Calculated properties

r²SCAN+rVV10 run on Y4InTe3 [Cmmm] finished: optical absorption per unit volume of a small spherical particle in water between 400 and 700 nm = 20 μm²/μm³, optical absorption per unit volume of a small spherical particle in water between 700 and 1350 nm = 10 μm²/μm³